DFT results

formula	space group	method	remark	result
RbErZnSe₃	Cmcm	HSE06 hybrid DFT	4f levels left out	calculated direct band gap 3.10 eV
Mg₂Ti₅C₃	R3̄m	phonons alone in r2SCAN, at 300 K	-	r2SCAN electron mean free path at 300 K 10.1 nm